DFT results

monoclinic ZrO2 (P21/c), La on Zr's site, net spin 2 μB at charge +1 and 1 μB at charge 0
functional: HSE06
remark: the same atoms are lower as another defect; the host also self-traps holes; from an extrapolated curve; such barriers missed their lab check, and real ones can be far lower
classical hole capture barrier at charge 0 from the configuration coordinate diagram: 0.13 eV
activation barrier for capture of a hole at charge 0, Marcus model: 0.16 eV